Calculated properties

| crystal | functional | boundary energy [J/m²] | excess volume [Å] | specific resistance [fΩ m²] |
|---|---|---|---|---|
| a (10-12) grain boundary in Ru | r²SCAN | 1.00 | 0.0906 | 0.5595 |